First-principles data

r2SCAN predicts that an O atom (bonded to 2 In and 1 Ga; 3.38 Å from the defect) at an O vacancy holding one H (charge +1; as H on metal; the missing O was bonded to 2 In and 1 Ga; nearest metals Ga at 1.8 Å, In at 2.6 Å, In at 2.6 Å, Ga at 2.9 Å and In at 3.6 Å) in amorphous In-Ga oxide (In:Ga = 3:1) (remark: such values missed their lab check; a learned potential made the glass) has an oxygen-17 quadrupolar coupling C_Q of 5.29 MHz and a quadrupole asymmetry parameter η of 0.42.
LAK on r2SCAN geometries gives an O atom (bonded to 2 Ga and 1 Zn; to 2 Ga and 2 Zn without the defect; 2.65 Å from the defect) at an O vacancy holding one H (charge +1; as H on metal; the missing O was bonded to 2 Ga and 1 Zn; nearest metals Ga at 1.7 Å, Ga at 1.8 Å, Zn at 3.4 Å, Ga at 3.9 Å and In at 3.9 Å) in InGaZnO4 (amorphous, low density, 5.24 g/cm³) (remark: such values missed their lab check; a learned potential made the glass) an oxygen-17 quadrupolar coupling C_Q of -3.73 MHz.